Simulation summary

According to PBE0@PBE, the (110) surface plane of NaCl-type MgTe (16.7 Å slab) has a CBM depth below vacuum of 3.8 eV. According to MACE-MPA-0 (machine-learned potential), the (010) surface plane of O4TaTi in Cmmm, orthorhombic (3.4 Å slab) has a surface formation energy of 0.9 J m⁻². According to r2SCAN+rVV10, the (010) surface plane of CHf2N2V in Imm2, orthorhombic (4.4 Å slab) (remark: not the ground state; doubtful) has a work function of 2.7 eV. According to PBEsol, neutral Vac_N (next to 6 Ti) in ordered Zr0.25Ti0.75N in Pm-3m, cubic (32-atom simulation cell, with respect to the elemental phases) has a formation enthalpy of 2.6 eV. At the PBEsol level, a slab cut parallel to the (0001) plane of AuMg3 (around 13 angstroms thick, outermost magnesium swapped out for mercury) shows a near-Fermi-level density of states (DOS, window half-width ≈ 0.2 eV) of 0.432 states/eV per atom. According to HSE06@PBE, beta-GaN has a calculated VBM–CBM gap of 3.0 eV. Measurements on GaN (F-43m) find a band gap of 3.24 eV (zincblende, 300 K, direct). According to PET-MAD-S 1.6+D3(BJ) (machine-learned potential), Pt2S6Sn in P-31m, trigonal has an average volume per atom of 20 Å³/atom. According to PBE+D4, the (11-20) surface plane of CuPt-ordered In0.5Ga0.5Sb (4.5 Å slab) has a CBM depth below vacuum of 3.7 eV. At the MACE-MPA-0 (machine-learned potential) level, CGe3Si4Sn2 in Cm, monoclinic shows an average volume per atom of 21 Å³/atom. At the PBE+U level, NiO in R-3m, rhombohedral shows a largest single-site spin moment (m_max) of 1.698 Bohr magnetons. When it is measured, the ordered moment is 2 μB (rhombohedral, for Ni, neutron diffraction). At the LDA level, C_N (site 2 of 4) in Ge3N4O2Si in P1, triclinic (site fraction 1/12) (remark: doubtful: it includes the strain energy of another functional's geometry) shows a substitution energy E_sub of 4.0 eV. At the HSE06@PBE level, the (11-20) surface plane of AlGaO3 in R3c, rhombohedral (4.9 Å slab) shows an ionization energy of 8.1 eV.